Computed values

formula & case & functional & remark & result \\
\hline
clean (10-10)-oriented GaN surface & reacted GaMe3 (split into CH3Ga (on Ga and N) and 2 × CH3 (on Ga)), 1.01 nm⁻² coverage & r2SCAN on r2SCAN+rVV10 geometries & other products may be lower & ΔE_vac relative to the adsorbate-free surface -0.48 eV \\
HfO2(001) (monoclinic), hydroxylated, 7.6 bridging OH·nm⁻² & ordered monolayer of the aminosilane C14H16F17NSi (O-H* + R-SiMe2(NMe2) → O-SiMe2R* + HNMe2, R = 1H,1H,2H,2H-perfluorodecyl), 2.53 molecules/nm², 2 per cell & rev-vdW-DF2 & - & tail gauche bond count 0 per cell; average number of bonds to the surface 1 per molecule; average distance from the adsorbate's Si to the surface O atoms it is bonded to 1.69 angstrom \\
IrCl(CO)3 on Ir(111) with 5.8 preadsorbed CH3 per nm² & A = 1.03 nm² & optB88-vdW//rev-vdW-DF2 & the same calculation in rev-vdW-DF2 missed its lab check on clean surfaces; an adsorbed state may be short-lived & adsorption energy E_ads (negative = bound) -2.18 eV \\
substitutional lanthanum on the silicon site in the vicinity of the polar-face 4H-SiC/SiO2 interface & 0.9 Å deep in 4H-SiC from interface 2, SiO2 on the (000-1) C face, 4-fold C-coordinated site & HSE06 hybrid DFT & one site in one model & total spin moment in charge state -1 0.00 Bohr magnetons; shortest bond distance from the La atom, to a neighbouring C, charge state -1 2.364 angstrom; intrinsic atomic orbital (IAO) partial charge of La in charge state -1 0.70 e \\
the gas-phase dissociative electron attachment e⁻ + InCl2(iPr-amd) → InCl2⁻ + iPr-amd & iPr-amd: N,N'-diisopropylacetamidinato & B2GP-PLYP-D3(BJ)//ωB97X-D3(BJ) & not checked against measurements & 0 K thermochemical threshold energy 0.52 eV \\
4H-silicon carbide & aluminum substitutional on silicon complexed with an aluminum substitutional on silicon, 4H polytype, charge 0, spin 1, on the quasi-cubic site of Si and the quasi-cubic site of Si, about Cs symmetry, nucleus: Al with 4 C at 1.96 to 2.00 Å, part of the defect, 1.99 Å from the atom with the most spin, mean of 2 alike & HSE06 hybrid DFT & the ground state is unsure; probably depends on the cell's size; the isotropic part lacks core polarization & ²⁷Al isotropic hyperfine coupling constant -22.2 MHz; ²⁷Al anisotropic hyperfine constant b (A∥ = a + 2b) 3.44 MHz \\
oxygen vacancy (V_O) close to the interface between amorphous La2O3 and amorphous HfO2 & z = 1.3 Å into a-HfO2 (z = 0 at interface 1), bonding neighbors: 3 Hf, 1 La, E_F = 0 at the a-La2O3 VBM, O2 molecules as chemical potential reference & HISS & one site in one model; not checked against measurements & defect formation energy in charge state 0 6.81 eV; defect formation energy in charge state -1 11.56 eV \\
gaseous LaH(iPr)2 & name: hydridodiisopropyllanthanum & ωB97M-V without VV10//ωB97X-D3(BJ) & not checked against measurements & mean static electronic polarizability volume α′ 20.3 Å³ \\